Calculations on the (100) face of Ba2CdH6P4O16 in No. 14 (terminated by HO (out of HO2), with H, a half-occupied layer of O, a half-occupied layer of O, P, O (out of HO2) and H beneath, from the bulk band edges) with r2SCAN yield an IP of 7.81 eV. Calculations on the (011) face of C24H32CuN4O6 in No. 2 (terminated by H (out of 3 H), with 2 H (out of 3 H) and 2 H beneath, from the bulk band edges) with HSE06 yield an IP of 5.99 eV. With r2SCAN, we obtain for the (11-1) face of ordered BeGeAs0.5P1.5 in No. 5 (As-terminated, with BeGe beneath, from the bulk band edges) an IP of 5.33 eV. Calculations on the (01-12) face of Ni3Mg5O8 in No. 166 (Mg2Ni2O4-terminated, with Mg3NiO4 beneath, from the bulk band edges) with r2SCAN+U yield an IP of 5.17 eV. With r2SCAN, we obtain for the (11-20) surface of MgZn4Se5 in P3m1 (ending in MgZn4Se5 over MgZn4Se5, from the bulk band edges) an IP of 5.92 eV. Calculations on the (01-15) face of CdBa2B6O12 in No. 148 (O-terminated, with O and O beneath, from the bulk band edges) with r2SCAN yield an IP of 6.63 eV. With r2SCAN+U, we obtain for the (10-11) face of NiMgBaF6 in No. 163 (F-terminated, with F and Mg beneath, from the bulk band edges) an IP of 7.49 eV. Calculations on the (010) surface of Cu2CdSnSeS3 in Cm (ending in half a plane of CuS over CuS, from the bulk band edges) with r2SCAN yield an IP of 5.63 eV.